First-principles data

LaNi2Zn3 in P6/mmm, (11-21) surface, no spin | DFT (r2SCAN) | work function φ: 3.46 eV
ordered Ba0.5Ca0.5H2 in P21/m, monoclinic | PBE0 | net magnetic moment μ: 0.00 μB per atom
K2BiPaO6 in Fm-3m, (100) surface | DFT (r2SCAN) (remark: may be polar) | surface energy γ: 1.03 J/m2
Pt2Ga3 in P-3m1, trigonal | DFT (r2SCAN) | G: 35 GPa | modulus of elasticity: 98 GPa
Mg2GeS4 in Pnma, orthorhombic | DFT (r2SCAN) | mass per unit volume: 2.87 g cm⁻³ | formation energy ΔEcp relative to the most competing phases: -38 meV atom⁻¹ | cohesive energy per atom: 3.90 eV atom⁻¹
MnAl35ON35 in P3m1, trigonal | DFT (r2SCAN) | cell volume per atom: 10.5 A^3/atom
LiBaSrOsO6 in F-43m, cubic | DFT (r2SCAN) | E_form: -2.25 eV atom⁻¹
half-Heusler LiInSn in F-43m | DFT (r2SCAN) | mass per unit volume: 5.25 g cm⁻³ | formation energy ΔEcp relative to the most competing phases: -43 meV atom⁻¹ | cohesive energy per atom: 2.70 eV atom⁻¹ | D(EF): 0.02 per eV per atom